PBEsol (partly with r²SCAN force constants) + T-matrix and Boltzmann transport predicts that interstitial Na in alpha-Al2O3 [R-3c] (charge +1, no free-carrier scattering, 1e20 defects/cm³, averaged over directions) (remark: the same calculation in r2SCAN missed its lab check on dopants that give free carriers; the defect's scattering is probably a little low) has a lattice thermal conductivity at 200 K of 56.4 W/(m K), a lattice thermal conductivity at 400 K of 22.5 W/(m K) and a lattice thermal conductivity at 600 K of 14.8 W/(m K).
r²SCAN with HSE06 band edges gives the Mo_{C} defect in β-silicon carbide (each chemical potential set to the energy per atom of the pure element) (remark: not converged with the cell's size; not checked against measurements) a formation energy with Fermi level in mid gap of 7.30 eV and a most stable charge with Fermi level in mid gap of 2 e.
HSE06 on r²SCAN+rVV10 geometries predicts that wurtzite GaN with Sc on 50% of the cation sites ((0001) film at +3% biaxial strain, one quasi-random Ga24Sc24N48 cell, uniform polarization reversal through the layered hexagonal structure) (remark: not checked against measurements) has a switching barrier of 67.4 meV per formula unit.
r²SCAN+rVV10 predicts that Cr_Mo in free-standing monolayer 2H-MoTe2 has a most stable charge with Fermi level in mid gap of 0.00 e.